First-principles data

compound  case  method  remark  result
Cr_1 on Mg(0001)  -  r2SCAN+rVV10  -  distance to the nearest Mg atom (at its lowest site) 2.81 Å; height above the clean surface's outermost atom (at its lowest site) 2.00 Å; magnitude of its Hirshfeld spin moment (at its lowest site) 4.88 μB
hydroxylated bixbyite In2O3(111), with 3.4 bridging OH per nm²  surface In atom (bonded to 4 O, and to Cl of the adsorbate; 1.6 Å below the adsorbate-free surface's top heavy atom) beside reacted HfCl4 (split into Cl3Hf (on In and O) and Cl (on In)), coverage 0.56 per nm²  HSE06 ΔSCF on r2SCAN+rVV10 geometries  its lab check passed, but had no case like this; its calibration, in a metal, may not carry over; other products may be lower  core-level In 3d5/2 binding energy (from the vacuum level of the adsorbate-free surface, calibrated to one measured line) 448.80 eV
bare wurtzite ZnO(10-10)  reaction TiCl3* → TiCl2* + Cl* (further dissociation; following TiCl4 → TiCl3* + Cl*; the grafted Ti is bonded to two O of the surface), 1.34 nm² cell  rev-vdW-DF2//r2SCAN+rVV10  not checked against measurements  reaction energy -0.51 eV; reaction energy (to the product, at the best site found) -0.97 eV
non-crystalline In-Ga oxide of metal composition In:Ga = 1:1  In atom (neighbours O at 2.10, 2.13, 2.14, 2.15 and 2.25 Å; nearest metal In at 3.17 Å; 7.23 Å from the defect) at an O vacancy holding one H (charge 0; as H on metal; the missing O was bonded to 2 In and 1 Ga; nearest metals Ga at 2.0 Å, In at 2.0 Å, In at 2.1 Å, In at 3.7 Å and Ga at 3.7 Å)  DFT-r2SCAN  a learned potential made the glass; it may ionize in a larger cell; this form is never the stable one in HSE06  net s spin on the atom (in its PAW sphere) 0.004 electrons; net p spin on the atom (in its PAW sphere) 0.000 electrons; net d spin on the atom (in its PAW sphere) 0.000 electrons
wz-AlN:In,Y with 4.17% In and 4.17% Y as percentages of all cation sites  0 GPa, one Al44In2Y2N48 quasirandom supercell, lowest of the unconstrained ferroelectric switching paths found, 48 formula units  r2SCAN+rVV10  not checked against measurements  switching barrier 81.9 meV per formula unit
cyclo[C(CH3)(NCH3)N(CH3)SiH]* → cyclo[C(CH3)(NCH3)N(CH3)Si]* + H* on Ni(111)  -  harmonic transition-state theory on r2SCAN+rVV10//rev-vdW-DF2  the same calculation in rev-vdW-DF2 missed its lab check on barriers; no saddle was found on the path  log10 of the forward rate constant in s⁻¹ (200 °C) 13.0; log10 of the forward rate constant in s⁻¹ (300 °C) 13.1; log10 of the forward rate constant in s⁻¹ (400 °C) 13.1
Cd-doped wurtzite ZnS with Cd on 16.7% of cation sites  fully relaxed Zn40Cd8S48 supercell, one special quasi-random structure  DFT-r2SCAN  not checked against measurements  longitudinal sound speed along c at open circuit 5.69 km/s
non-crystalline In-Zn oxide of metal composition In:Zn = 1:1  In atom (bonded to 6 O; 3.81 Å from the defect) at interstitial H (charge -1; as H on metal; nearest metals Zn at 1.6 Å, In at 2.0 Å, Zn at 2.4 Å, Zn at 2.7 Å and Zn at 3.1 Å)  DFT-r2SCAN  such values missed their lab check, which had only other elements; a learned potential made the glass; usually not the lowest form at this charge; includes a lasting rearrangement of the glass  quadrupole coupling C_Q of ¹¹⁵In -79 MHz; field-gradient asymmetry η 0.79